We ran r²SCAN+rVV10 on the (100) surface of Ni3Cu4 (C2/m) (5.4 Å film) and found that its E$_{vac}$ − E$_F$ is 4.6 eV. When the (110) surface of Nb4RhPt3 (P4/mmm) (5.9 Å film) is calculated with GGA-PBEsol, the E$_{vac}$ − E$_F$ is 4.6 eV. We ran r²SCAN+rVV10 on the (001) surface plane of triclinic Ta$_3$W$_2$Mo$_2$ (P$\bar{1}$, triclinic) (11.9 Å film) and found that its E$_{vac}$ − E$_F$ is 4.5 eV. When the (10$\bar{1}$0) surface plane of hexagonal Ti$_3$Ir$_2$In$_3$ (P$\bar{6}$2m, hexagonal) (12.6 Å film) is calculated with r²SCAN, the E$_{vac}$ − E$_F$ is 4.2 eV. We ran GGA-PBEsol on the (100) surface of Mg2Au2Ag3 (C2/m) (8.8 Å film) and found that its E$_{vac}$ − E$_F$ is 3.6 eV. We ran HISS on a slab cut parallel to the (100) plane of BaCoSi$_2$ (about 10 Å thick (on the ordered crystal's own axes), with Ca for the outermost Ba) and found that its E$_{vac}$ − E$_F$ is 3.7 eV. When the (101) surface plane of tetragonal ScTi$_2$Ga$_4$ (I4/mmm, tetragonal) (8.3 Å film) is calculated with r²SCAN+SOC, the E$_{vac}$ − E$_F$ is 4.5 eV. We ran r²SCAN+rVV10 on the (10$\bar{1}$0) surface plane of hexagonal TiAl$_2$ (P6$_3$/mmc, hexagonal) (4.4 Å film) and found that its E$_{vac}$ − E$_F$ is 4.2 eV. We ran r²SCAN+SOC on the (11$\bar{2}$0) surface plane of rhombohedral Zr$_2$S$_3$ (R$\bar{3}$, rhombohedral) (12.3 Å film) and found that its E$_{vac}$ − E$_F$ is 4.5 eV. We ran vdW-DF3-opt1 on a (100) film of Sc2Te (about 8 Å thick) and found that its E$_{vac}$ − E$_F$ is 3.7 eV. When the (101) surface plane of tetragonal ScAgAs$_2$ (P4/nmm, tetragonal) (10.7 Å film) is calculated with r²SCAN+SOC, the E$_{vac}$ − E$_F$ is 3.4 eV. We ran HSE06 on the (110) surface of rutile MoO2 (P42/mnm) (10.4 Å film) and found that its E$_{vac}$ − E$_F$ is 5.5 eV. Measurements on MoO2 (P21/c) find a work function of 5.9 eV (photoemission spectroscopy). When the (001) surface plane of orthorhombic YAsTe (Pnma, orthorhombic) (4.0 Å film) is calculated with GGA-PBEsol, the E$_{vac}$ − E$_F$ is 5.1 eV. We ran GGA-PBEsol on the (110) surface plane of cubic TiPdCuIn (F$\bar{4}$3m, cubic) (8.9 Å film) and found that its E$_{vac}$ − E$_F$ is 4.4 eV. We ran r²SCAN on the (110) surface of CoPt8 (I4/mmm) (5.8 Å film) and found that its E$_{vac}$ − E$_F$ is 5.6 eV. We ran r²SCAN+D3(BJ)-ATM on a two-dimensional (2D) nanosheet of rhombohedral Zr$_3$TaS$_8$ (R$\bar{3}$m, rhombohedral) (1 layer) and found that its E$_{vac}$ − E$_F$ is 5.3 eV. We ran r²SCAN on the (10$\bar{1}$0) surface plane of hexagonal YSc$_2$Al$_6$ (P6/mmm, hexagonal) (13.4 Å film) and found that its E$_{vac}$ − E$_F$ is 4.5 eV. We ran optB88-vdW on a slab cut parallel to the (001) plane of WAl (about 12 Å thick ({100} on the underlying cubic axes)) and found that its E$_{vac}$ − E$_F$ is 3.8 eV. We ran GGA-PBEsol on the (10$\bar{1}$1) surface plane of rhombohedral Ir$_3$Sn$_4$ (R$\bar{3}$m, rhombohedral) (10.7 Å film) and found that its E$_{vac}$ − E$_F$ is 4.4 eV. We ran r²SCAN on the (11$\bar{2}$0) surface plane of hexagonal TaCrB$_4$ (P6/mmm, hexagonal) (7.6 Å film) (remark: doubtful) and found that its E$_{vac}$ − E$_F$ is 5.1 eV. When a slab cut parallel to the (100) plane of Ni$_2$AuZn (about 8 Å thick (on the ordered crystal's own axes), with Ag for the outermost Au) is calculated with HSE06 (remark: doubtful: the cells may be in different spin or electronic states, so their differences needn't come from the stated change), the E$_{vac}$ − E$_F$ is 4.3 eV. We ran r²SCAN on the (001) surface of CrAu8Ag2 (P-1) (15.1 Å film) (remark: not the ground state) and found that its E$_{vac}$ − E$_F$ is 4.8 eV. We ran r²SCAN on RuTiZr2N4(010) surface (P21/m) (film thickness 4.8 Å) and found that its E$_{vac}$ − E$_F$ is 3.2 eV. We ran HSE06 on the (100) surface of SrCu3Ge2 (C2/m) (14.2 Å film) and found that its E$_{vac}$ − E$_F$ is 3.6 eV. When the (11$\bar{2}$0) surface plane of trigonal PdPtGe (P3m1, trigonal) (8.1 Å film) is calculated with GGA-PBEsol, the E$_{vac}$ − E$_F$ is 4.9 eV. We ran r²SCAN on the (101) surface of BaMn2Bi2 (I4/mmm) (8.6 Å film) (remark: not the ground state; doubtful) and found that its E$_{vac}$ − E$_F$ is 4.0 eV. When the (010) surface plane of orthorhombic Hf$_6$CN$_5$ (Cmmm, orthorhombic) (6.8 Å film) is calculated with TASK (remark: doubtful), the E$_{vac}$ − E$_F$ is 1.2 eV. We ran r²SCAN+D3(BJ)-ATM on the (001) surface of BaCuGa2 (Cmcm) (10.6 Å film) and found that its E$_{vac}$ − E$_F$ is 3.5 eV. We ran r²SCAN on the (110) surface plane of tetragonal In$_2$GaTe$_3$ (I4/mmm, tetragonal) (9.1 Å film) (remark: doubtful) and found that its E$_{vac}$ − E$_F$ is 4.6 eV. When the (11-20) surface of W2RuNi2Si4 (P3m1) (7.8 Å film) is calculated with r²SCAN+rVV10, the E$_{vac}$ − E$_F$ is 4.7 eV. We ran HSE06 on Bi substituting for Se (site 1 of 5) in a sheet of NbW4S5Se5 (1 in 10) (remark: doubtful) and found that its E$_{vac}$ − E$_F$ is 5.2 eV. When the (100) surface of Hf2Mo3Si4 (P21/c) (12.5 Å film) is calculated with HSE06, the E$_{vac}$ − E$_F$ is 4.6 eV.